* CsC4O3SF9 (space group P21): r2SCAN with spin–orbit coupling VB spin splitting 0.00 meV, conduction band spin-splitting energy 0.00 meV
* Rb<sub>3</sub>HSe<sub>2</sub>O<sub>8</sub> (space group C2/m, No. 12): r2SCAN with spin–orbit coupling VB spin splitting 0.00 meV, valence-band linear Rashba/Dresselhaus spin-splitting coefficient 0.00 eV Å, conduction band spin-splitting energy 0.00 meV, spin-splitting parameter α of the conduction band 0.00 eV Å
* AgBr<sub>5</sub> (space group P2<sub>1</sub>/m, No. 11): r2SCAN with spin–orbit coupling VB spin splitting 0.00 meV, valence-band linear Rashba/Dresselhaus spin-splitting coefficient 0.00 eV Å, conduction band spin-splitting energy 0.00 meV, spin-splitting parameter α of the conduction band 0.00 eV Å
* C<sub>9</sub>H<sub>10</sub>ClNO (space group P-1, No. 2): r2SCAN with spin–orbit coupling VB spin splitting 0.00 meV, valence-band linear Rashba/Dresselhaus spin-splitting coefficient 0.00 eV Å, conduction band spin-splitting energy 0.00 meV, spin-splitting parameter α of the conduction band 0.00 eV Å
* YMoN<sub>3</sub> (space group Ama2, No. 40): r2SCAN with spin–orbit coupling VB spin splitting 9 meV, conduction band spin-splitting energy 0.00 meV
* Rb<sub>2</sub>HgSeBr<sub>6</sub> (space group I4/mmm, No. 139): r2SCAN with spin–orbit coupling VB spin splitting 0.00 meV, valence-band linear Rashba/Dresselhaus spin-splitting coefficient 0.00 eV Å, conduction band spin-splitting energy 0.00 meV, spin-splitting parameter α of the conduction band 0.00 eV Å
* Cs<sub>2</sub>AsBrCl<sub>6</sub> (space group Fm-3m, No. 225): r2SCAN with spin–orbit coupling VB spin splitting 0.00 meV, valence-band linear Rashba/Dresselhaus spin-splitting coefficient 0.00 eV Å, conduction band spin-splitting energy 0.00 meV, spin-splitting parameter α of the conduction band 0.00 eV Å
* LiGaThCl<sub>6</sub> (space group P-31c, No. 163): r2SCAN with spin–orbit coupling VB spin splitting 0.00 meV, valence-band linear Rashba/Dresselhaus spin-splitting coefficient 0.00 eV Å, conduction band spin-splitting energy 0.00 meV, spin-splitting parameter α of the conduction band 0.00 eV Å
* triclinic C15H8BrNS2 (space group #2): r2SCAN with spin–orbit coupling VB spin splitting 0.00 meV, valence-band linear Rashba/Dresselhaus spin-splitting coefficient 0.00 eV Å, conduction band spin-splitting energy 0.00 meV, spin-splitting parameter α of the conduction band 0.00 eV Å
* C<sub>32</sub>H<sub>30</sub>N<sub>4</sub>O<sub>4</sub> (space group P-1, No. 2): r2SCAN with spin–orbit coupling VB spin splitting 0.00 meV, valence-band linear Rashba/Dresselhaus spin-splitting coefficient 0.00 eV Å, conduction band spin-splitting energy 0.00 meV, spin-splitting parameter α of the conduction band 0.00 eV Å
* Rb<sub>2</sub>NiWS<sub>4</sub> (space group Fddd, No. 70): r2SCAN with spin–orbit coupling VB spin splitting 0.00 meV, valence-band linear Rashba/Dresselhaus spin-splitting coefficient 0.00 eV Å, conduction band spin-splitting energy 0.00 meV, spin-splitting parameter α of the conduction band 0.00 eV Å
* Rb3K2NpS6 (space group C2/m): r2SCAN with spin–orbit coupling VB spin splitting 0.00 meV, valence-band linear Rashba/Dresselhaus spin-splitting coefficient 0.00 eV Å, conduction band spin-splitting energy 0.00 meV, spin-splitting parameter α of the conduction band 0.00 eV Å
* Sr<sub>2</sub>GeSe<sub>3</sub> (space group C2/c, No. 15): r2SCAN with spin–orbit coupling VB spin splitting 0.00 meV, valence-band linear Rashba/Dresselhaus spin-splitting coefficient 0.00 eV Å, conduction band spin-splitting energy 0.00 meV, spin-splitting parameter α of the conduction band 0.00 eV Å
* BaAlSiH (space group P3m1, No. 156): r2SCAN with spin–orbit coupling VB spin splitting 14 meV, conduction band spin-splitting energy 13 meV
* Na<sub>2</sub>HTeSO<sub>5</sub>F<sub>3</sub> (space group P2<sub>1</sub>/c, No. 14): r2SCAN with spin–orbit coupling VB spin splitting 0.00 meV, valence-band linear Rashba/Dresselhaus spin-splitting coefficient 0.00 eV Å, conduction band spin-splitting energy 0.00 meV, spin-splitting parameter α of the conduction band 0.00 eV Å
* Ba2Pt(OH)8 (space group Pbca): r2SCAN with spin–orbit coupling VB spin splitting 0.00 meV, valence-band linear Rashba/Dresselhaus spin-splitting coefficient 0.00 eV Å, conduction band spin-splitting energy 0.00 meV, spin-splitting parameter α of the conduction band 0.00 eV Å
* ordered Ge<sub>0.4375</sub>Si<sub>0.5625</sub> (space group P1, No. 1): r2SCAN with spin–orbit coupling VB spin splitting 0.00 meV, conduction band spin-splitting energy 1 meV
* Tl2Mg2US6 (space group C2/m): r2SCAN with spin–orbit coupling VB spin splitting 0.00 meV, valence-band linear Rashba/Dresselhaus spin-splitting coefficient 0.00 eV Å, conduction band spin-splitting energy 0.00 meV, spin-splitting parameter α of the conduction band 0.00 eV Å
* AgN2Br (space group Amm2): r2SCAN with spin–orbit coupling VB spin splitting 3 meV, valence-band linear Rashba/Dresselhaus spin-splitting coefficient 0.13 eV Å, conduction band spin-splitting energy 0.00 meV
* Ag<sub>4</sub>ZnF<sub>6</sub> (space group P4/mnc, No. 128): r2SCAN with spin–orbit coupling VB spin splitting 0.00 meV, valence-band linear Rashba/Dresselhaus spin-splitting coefficient 0.00 eV Å, conduction band spin-splitting energy 0.00 meV, spin-splitting parameter α of the conduction band 0.00 eV Å
* CaLa<sub>2</sub>Se<sub>4</sub> (space group P2/m, No. 10): r2SCAN with spin–orbit coupling VB spin splitting 0.00 meV, valence-band linear Rashba/Dresselhaus spin-splitting coefficient 0.00 eV Å, conduction band spin-splitting energy 0.00 meV, spin-splitting parameter α of the conduction band 0.00 eV Å
* PbZrO<sub>3</sub> (space group R-3, No. 148): r2SCAN with spin–orbit coupling VB spin splitting 0.00 meV, valence-band linear Rashba/Dresselhaus spin-splitting coefficient 0.00 eV Å, conduction band spin-splitting energy 0.00 meV, spin-splitting parameter α of the conduction band 0.00 eV Å
* CsKSiF<sub>6</sub> (space group P312, No. 149): r2SCAN with spin–orbit coupling VB spin splitting 0.00 meV, conduction band spin-splitting energy 0.00 meV
* KPaSb<sub>2</sub> (space group R-3m, No. 166): r2SCAN with spin–orbit coupling VB spin splitting 0.00 meV, valence-band linear Rashba/Dresselhaus spin-splitting coefficient 0.00 eV Å, conduction band spin-splitting energy 0.00 meV, spin-splitting parameter α of the conduction band 0.00 eV Å